According to r2SCAN+rVV10, wurtzite ZnO co-doped with Na (25% of cation sites) and In (25% of cation sites) (single-domain, fully relaxed Zn24Na12In12O48 supercell, one special quasi-random structure) (remark: this method missed its lab check; uncertain, as one strain is very soft) has a piezoelectric tensor component d31 of -53.6 pm/V and a piezoelectric tensor component d15 of -15.5 pm/V.
At the r2SCAN-D4/SMD//B3LYP-D4 with no outer waters and a literature proton hydration energy level, the loss of H⁺ and H2O from [Ce(C2H4O2)(OH)(H2O)7]³⁺ in aqueous solution, giving [Ce(C2H3O2)(OH)(H2O)6]²⁺ (ligand, in any protonation state: acetate) (remark: the same calculation in ωB97M-V/SMD missed its lab check; the method's mean absolute error on like measurements is 4.0 log units) shows a pKa value at 25 °C of -7.8.
At the ωB97M-V/SMD//B3LYP-D4 level, HF-induced splitting of Ti(OH)3-OTi(OH)3 (TiO2 model cluster) at its Ti–O bond under aqueous conditions (6 added explicit waters, c(etchant) = 1 mol/L, via initial addition of the new group to the metal) (remark: this method missed its lab check; the metal has fewer neighbors than in many solids, so may react far more easily than its film; the metal may hold too few waters; ωB97M-V's barriers on metals are below measured ones; forms with a further bridge, which can be much lower, were left out) shows a Δ‡G at 25 °C (greatest increase from the reactants or any preceding local minimum) of 38.6 kJ/mol and a log10(k_Eyring/s⁻¹) per bond at 25 °C with 1 mol/L etchant of 6.0.
According to HSE06 (partly with r2SCAN force constants) + T-matrix, antimony at the zinc position (SbZn) in ZnO (zinc oxide) (net charge +3 e) (remark: not checked against measurements; the defect's scattering is probably a little low; a charged defect's resonance can depend on the cell's size; the change in the bonds probably reaches beyond the atoms calculated) has a frequency of the lowest phonon-scattering resonance, sharp or broad, determined from scattering phase shifts of 2.1 THz.
According to r2SCAN+rVV10 on rev-vdW-DF2 geometries, an ordered monolayer of the phosphonic acid C6H7O3P (R-PO(OH)2 → RPO3* + H2, R = phenyl) on bare Al(111) (remark: not checked against measurements; a thicker slab binds a little more weakly; a small difference, which magnifies errors) has a reaction energy per additional molecule as coverage goes from 3.63 to 4.15 nm⁻² (negative if favourable) of -4.0 eV.
At the rev-vdW-DF2 level, the band of the O-H stretch of hydrogen-bonded OH bonded to Al and Si (one mode per cell) at the reacting site after the step O-SiMe3* + AlMe3 → O-AlMe2* + SiMe4 (earlier: SiMe3(NMe2) binds at O-H and loses NMe2 as HNMe2) on hydroxylated α-cristobalite SiO2(101) (single silanols, 4.9 OH/nm²) (cell area 1.6 nm²) (remark: the product may have lower forms) shows an average length of the stretching bonds of 0.991 Å.
According to HSE06-D3(BJ)//r2SCAN+rVV10, the reaction Al(THF)2* + 3 F* → Al vacancy + AlF3(THF)2(g) at a top Al atom (originally bonded to 3 F and 3 O) on fluorinated α-Al2O3(0001) with 10.2 F/nm² (after surface restructuring, in a cell of 1.37 nm²) (remark: not checked against measurements; a state may be metastable; the surface has many rebuilt forms, and lower ones may exist) has a desorption energy (E_des) of the etch product of 4.84 eV.
According to DD-PBE0 on HSE06 geometries, the boron–germanium complex (BSi–GeSi) in 4H-silicon carbide (4H polytype, charge 0, spin 1/2, on the hexagonal site of Si and the hexagonal site of Si, about C1 symmetry, nucleus: Ge with 4 C at 1.96 to 1.98 Å, part of the defect, 3.66 Å from the atom with the most spin) has a nuclear quadrupole coupling constant CQ of ⁷³Ge of -4.74 MHz and a spin density integrated over the atom's Voronoi cell of 0.000 electrons.
According to RPBE//rev-vdW-DF2, atomic H adsorbed on Rh(211) precovered with 1.7 hfac per nm² (1.78 nm² cell, hfac: hexafluoroacetylacetonate) (remark: the same calculation in rev-vdW-DF2 missed its lab check on clean surfaces; the layer has a lower arrangement that the search missed; the search may have missed a lower arrangement of the layer) has a ΔE_form, H2(g) reference of -0.42 eV.
According to r2SCAN+rVV10, a P atom (bonded to 3 Cl, and to Ru of the surface) of intact adsorbed PCl3 on 1 ML H(fcc)/Ru(0001) (adsorbed at an areal density of 0.99/nm²) has a d_P-Cl of 2.04 Å, a P–Ru bond length to the surface of 2.22 Å and a height above the topmost non-hydrogen atom of the adsorbate-free surface of 2.7 Å.
According to ωB97M-V/SMD//B3LYP-D4, the first intermediate along the pathway for F⁻-induced breaking of the Si-Ge bond of SiH2(GeH3)-GeH3 in water, with SiH2(GeH3)-GeH3 as a SiGe cluster model (6 further explicit waters, etchant at 1 mol/L, associative path; at this point: adduct) has a Wiberg bond index (WBI) for the Si-Ge bond to the departing group of 0.96, an intrinsic atomic orbital partial charge on the central silicon atom of 0.55 e, a leaving-germanium IAO charge of 0.18 e and a Wiberg index of the Si–F bond just formed of 0.27.
At the r2SCAN with HSE06 band edges level, nitrogen at the sulfur position (NS) in zincblende zinc sulphide (each chemical potential set to the energy per atom of the pure element) (remark: not checked against measurements) shows a defect formation energy E^f for a mid-gap Fermi level of 2.57 eV and a stable charge state q at midgap EF of -1 e.
According to HSE06 on r2SCAN geometries, an O atom (bonded to 4 Zn; 2.48 Å from the defect) at an O vacancy (charge +2; the missing O was bonded to 4 Zn; nearest metals Zn at 1.9 Å, Zn at 2.1 Å, Zn at 2.4 Å, Zn at 3.0 Å and Zn at 3.3 Å) in amorphous Ga-Zn oxide (Ga:Zn = 1:2) (remark: such values missed their lab check; a learned potential made the glass) has a ¹⁷O C_Q of -1.74 MHz.
At the hybrid DFT (HSE06) level, Se on As's site next to a vacancy of Ga in zinc-blende GaAs [F-43m] (charge -1, spin 1/2, about Cs symmetry, nucleus: Ga with 4 As at 2.43 to 2.47 Å, 2.43 Å from the atom with the most spin, mean of 2 alike) (remark: probably depends on the cell's size) shows a spin density integrated over the atom's Voronoi cell of 0.007 electrons, a s contribution to the site's PAW-sphere spin magnetisation of -0.002 electrons, a net p-electron spin within the atom's projector augmented-wave sphere of 0.001 electrons and an integrated d spin density inside the atomic PAW sphere of 0.005 electrons.
According to PBEsol on HSE06 geometries, tungsten at the zirconium position (WZr) in monoclinic zirconium dioxide (charge 0, spin 1, about C1 symmetry, nucleus: O with 1 W at 2.12 Å and 3 Zr at 2.15 to 2.26 Å, 2.12 Å from the atom with the most spin) has a ¹⁷O isotropic hyperfine coupling constant of 0.09 MHz, an anisotropic part b of the ¹⁷O hyperfine interaction (A∥ = a_iso + 2b) of -2.80 MHz, a ¹⁷O quadrupole coupling constant of -2.03 MHz and a spin density integrated over the atom's Voronoi cell of 0.064 electrons.
At the hybrid DFT (HSE06) level, Si on C's site near the interface of nitrided SiO2 on the polar faces of 4H-SiC (0.7 Å into the 4H-SiC from interface 1, the Si face, (0001), of 4H-SiC against nitrided SiO2, at a site bonded to 4 Si) (remark: one site in one model; a metastable level; includes a wider rearrangement of the stack; its rebonding leaves an atom further out short of a bond; not converged with the cell's size; this method missed its lab check) shows a vertical +4-to-+3 level measured from the valence band maximum of 4H-SiC of 1.09 eV, an ionic relaxation energy in charge state +3 after a vertical transition from charge state +4 of 0.68 eV, a vertical +3-to-+4 level measured from the valence band maximum of 4H-SiC of -0.34 eV, an ionic relaxation energy in charge state +4 after a vertical transition from charge state +3 of 0.74 eV and a ΔQ between the relaxed geometries of charge states +4 and +3 of 2.2 amu^½ Å.
According to DFT (r2SCAN), SrF2 (strontium fluoride) [Fm-3m, no. 225] (fluorite lattice, pulled along [111], free to deform laterally and in shear) has an elastic strain energy per atom under a tensile strain of 15% of 67.5 meV/atom, an elastic strain energy per atom under a tensile strain of 17.5% of 84.2 meV/atom and an elastic strain energy per atom under a tensile strain of 20% of 100.5 meV/atom.
At the DFT (r2SCAN) level, the 16 non-hydroxyl O atoms (those within 4 Å of the defect) at an O vacancy holding two H (charge +2; as one H on metal and a hydroxyl; the missing O was bonded to 3 In and 1 Zn; nearest metals In at 2.1 Å, In at 2.2 Å, Zn at 2.7 Å, In at 2.7 Å and Zn at 2.9 Å) in amorphous multicomponent oxide with In, Ga and Zn cations in a mole ratio of 3:1:1 (remark: not checked against measurements; a learned potential made the glass; without the cell's charged background, about 0.2 eV higher per unit of positive charge) shows an average initial-state O 1s core-level binding energy shift relative to the same atoms in the defect-free structure of 0.12 eV.
At the r2SCAN+rVV10 level, the etch step *YF + HF(g) → *YF-F + H (on 1 O), where F is shared with Y and Y (HF splitting its H-F bond) on fluorinated bixbyite Y2O3(111) at a bridging F coverage of 3.1 nm⁻² (at a site with one Y that starts bonded to O at 2.21, O at 2.27, O at 2.30, O at 2.32, O at 2.34 and F at 2.40 Å, 1.94 nm² cell) shows a ZPE correction to the reaction energy (separated reactants → product) of 0.11 eV.
According to PBEsol on HSE06 geometries, the oxygen–titanium complex (ON–TiAl) in AlN (aluminum nitride) (charge 0, spin 1, about Cs symmetry, nucleus: Al with 4 N at 1.85 to 1.90 Å, 3.19 Å from the atom with the most spin) has a ²⁷Al CQ of -3.68 MHz and a spin density integrated over the atom's Voronoi cell of 0.020 electrons.
At the rev-vdW-DF2 level, the band of the skeletal bend at C bonded to O, Ru and two W (mixed with the symmetric Ru-C stretch of CH2 bonded to C and Ru; 2 modes per cell) at the reacting site after the step Ru(dmbd)(CO)3 → Ru(dmbd)(CO)2* + CO* (dmbd = 2,3-dimethylbutadiene) on bare tungsten (110) substrate (cell area 1.1 nm²) (remark: such values missed their lab check in r2SCAN+rVV10; the product may have lower forms) shows an intensity-weighted band centre (harmonic) of 364 cm⁻¹.
According to HSE06 on r2SCAN+rVV10 geometries, zinc-doped Hf0.5Zr0.5O2 in the polar Pca2_1 phase, Zn on 3.12% of cation sites with compensating V_O on 1.56% of O sites (in-plane lattice fixed to the polar phase's (001) plane at +2% biaxial strain, most stable orientation of this phase, one Zr16Hf15ZnO63 special quasirandom structure) (remark: not checked against measurements) has a shift of the highest occupied level from its position in the polar Pca2_1 film, using anion alignment of -0.04 eV and an E_CBM − E_CBM(polar Pca21 film), aligned at the anions of 0.03 eV.
According to ωB97X-D3(BJ), the gas-phase ligand exchange NbH3F2 + AlH3 → NbH4F + AlH2F has a length of the first reactant's niobium–fluorine bond undergoing reaction of 1.85 Å, a MBO of the reacting Nb–F bond in reactant 1 of 0.96, a Nb Hirshfeld charge (first reactant) of 0.81 e, an internuclear distance of the reacting Al–H bond in the second reactant of 1.59 Å, a Mayer bond order (MBO) of the reactive Al–H bond in the second reactant of 0.95 and a q(Al) (Hirshfeld, second reactant) of 0.49 e.
At the HSE06 on r2SCAN geometries level, oxygen-doped AlSb (F-43m) with a dopant concentration of 5.4×10²⁰ atoms/cm³ (3.12% of the antimony replaced) (neutral dopants repeated periodically, r2SCAN-rVV10 lattice constants of the undoped host, site symmetry 3m, SOC neglected) (remark: not checked against measurements) shows a calculated second-lowest majority-spin in-gap impurity band, mean energy above the VBM of 1.65 eV, a calculated bottom of the second-lowest majority-spin impurity band in the gap above the valence band edge of 1.34 eV, a calculated E_top − E_VBM of the second-lowest majority-spin impurity band in the gap of 1.77 eV, an occupancy of the second-lowest majority-spin band of impurity states in the forbidden gap of 0.0 %, a second-lowest majority-spin in-gap impurity-band weight on O of 3 % and a percentage of the second-lowest-energy majority-spin dopant-induced gap band residing on atoms next to oxygen of 26 %.
According to LDA on r2SCAN+rVV10 geometries, a substrate-free Hf0.5Zr0.5O2 film with a thickness of 6 cation layers, cut parallel to the (001) plane of the polar Pca21 crystal (polar axis c, Hf and Zr in alternate planes, 1×2 cell, with 2 × (OH⁻ added on the positive face and H⁺ added on the negative face), doped with 1 N for O and 1 F for O per 53 Å² cell, dopants in the outermost cation layer at the polarization's positive face) (remark: the same calculation in r2SCAN+rVV10 missed its lab check; includes a lasting rearrangement of the host) has a dopant segregation energy with respect to the film centre (negative if favourable) of -1.479 eV per N.
According to optB88-vdW//rev-vdW-DF2, (CH3)3CNH2 adsorbed on Ir(111) precovered with 2.9 PF3 per nm² (1.03 nm² cell) (remark: the same calculation in rev-vdW-DF2 missed its lab check on clean surfaces) has an adsorption energy ΔE_ads (exothermic negative) of -1.85 eV and a ΔΔE_ads vs. clean surface (positive = weaker binding) of -0.23 eV.
According to ωB97M-V/SMD//B3LYP-D4, Si-Si bond cleavage in Si(SiH3)(OH)2-SiH3 (a cluster model of silicon) by HF in aqueous solution (1 M etchant, no further explicit water, direct path not via an adduct) (remark: this method missed its lab check) has a Gibbs free energy of the reactant complex relative to the separated reactants at 25 °C of 5.4 kJ/mol, a relative free energy of the transition state with respect to the separated reactants, Si-F forms, Si-Si breaks and H transfers, 25 °C of 152.6 kJ/mol and a relative Gibbs energy of the post-reaction complex (25 °C, separated reactants as zero) of -138.1 kJ/mol.
At the HSE06 on r2SCAN geometries level, an O atom (bonded to 4 Ga; to 3 Ga without the defect; 3.40 Å from the defect) at an O vacancy holding one H (charge +1; as H on metal; the missing O was bonded to 3 Ga; nearest metals Ga at 1.8 Å, Ga at 2.0 Å, Ga at 2.1 Å, Ga at 3.1 Å and Ga at 3.6 Å) in amorphous In-Ga oxide (In:Ga = 1:5) (remark: such values missed their lab check; a learned potential made the glass) shows a ¹⁷O C_Q of -2.19 MHz.
According to HSE06 on r2SCAN geometries, a Ga atom (bonded to 5 O; to 4 O without the defect; 3.98 Å from the defect) at an O vacancy (charge +2; the missing O was bonded to 1 In and 2 Ga; nearest metals Ga at 1.7 Å, Ga at 1.8 Å, In at 2.1 Å, Ga at 2.9 Å and Ga at 3.2 Å) in amorphous InGaO_x (In/Ga = 1/1) (remark: such values missed their lab check; a learned potential made the glass; includes a lasting rearrangement of the glass; the sign means little, as η is near 1) has a ⁷¹Ga QCC (C_Q) of 12.3 MHz.
At the HSE06 on r2SCAN geometries level, an In atom (bonded to 5 O; 3.41 Å from the defect) at an O vacancy (charge 0; the missing O was bonded to 2 In and 1 Ga; nearest metals In at 1.9 Å, In at 2.1 Å, Ga at 2.1 Å, In at 3.4 Å and In at 3.5 Å) in amorphous InGaO_x (In/Ga = 3/1) (remark: such values missed their lab check, which had only other elements; a learned potential made the glass; it may ionize in a larger cell) shows a ¹¹⁵In quadrupolar coupling constant C_Q of 154 MHz.
At the LAK on r2SCAN geometries level, an O atom (bonded to 4 In at 2.06 to 2.44 Å) in amorphous In2O3 (defect-free, quenched sample 6) (remark: such values missed their lab check; a learned potential made the glass) shows a ¹⁷O C_Q of -2.18 MHz.
At the HSE06-D3(BJ)//r2SCAN+rVV10 with a ωB97M-V cluster correction level, the reaction Si-H* + Ta(OEt)5 → Si-Ta(OEt)4* + EtOH (ligand exchange on a hydrogen-ended surface) on H:Si(100)-2×1 with both atoms of every dimer singly terminated (1.18 nm² supercell) (remark: not checked against measurements; crowded by its periodic images) shows an activation energy Ea measured from the adsorbed state of 1.22 eV, a TS energy relative to isolated reactants of 0.27 eV and a reverse barrier from the adsorbed products of 0.58 eV.